DFT results

[HSE] m-hafnium(IV) oxide, oxygen–tin defect pair (O_i–Sn_Hf), charge +1, spin 1/2, about C1 symmetry, nucleus: Hf with 8 O at 2.09 to 2.27 Å, 2.16 Å from the atom with the most spin (remark: the isotropic part lacks core polarization): isotropic hyperfine coupling constant of ¹⁷⁷Hf = -16.4 MHz, ¹⁷⁷Hf anisotropic hyperfine parameter b (A∥ = a + 2b) = -0.51 MHz